Cu(111) (clean surface), reaction [C2H3O2]* + Hf(NMe2)4 → NMe2* + [C2H3O2]Hf(NMe2)3* (Hf(NMe2)4 = tetrakis(dimethylamido)hafnium) at a full inhibitor layer of acetic acid (bound by AcOH → C2H3O2* + ½ H2; 6.7 per nm²), less one molecule per cell,, 1.48 nm² cell
functional: rev-vdW-DF2//r²SCAN+rVV10
remark: not checked against measurements
ΔE_r for forming the adsorbed products from the non-interacting reactants: -0.52 eV